DFT results

IrTaO4 (space group I41md); r2SCAN meta-GGA; ε_elec from r2SCAN 7.79
hexagonal CdSe (space group P63mc); r2SCAN meta-GGA; ε_elec from r2SCAN 6.53; vs experimental value: CdSe (wurtzite, P63mc): electronic permittivity 5.8